Calculated properties

CdHgZn2Se4 in Pmm2, Li at the Hg position (LiHg), on 1 of 4 sublattice sites by r2SCAN+D4+SOC (remark: doubtful: it includes the strain energy of another functional's geometry) => substitutional energy -1.09 eV
RbK5AsBi in P-6m2 by SCAN+rVV10 => mixing energy relative to K6AsBi and Rb6AsBi in the P-6m2 structure 18.44 meV atom⁻¹
V2Al3 in C2/m, Ge at the Al position (Ge_Al) (14-fold site), 16.7% Ge doping by HSE06 (remark: doubtful: the average over energy may be far from the value at the Fermi level itself, and can even change the other way) => electronic density of states near the Fermi level (within about 0.4 eV) 0.255 states/eV per atom
PdNi3GeSi in P3m1, Au at the Pd position (AuPd), on 1 of 6 sublattice sites by PBEsol => electronic density of states near the Fermi level (within about 0.4 eV) 0.505 states/eV per atom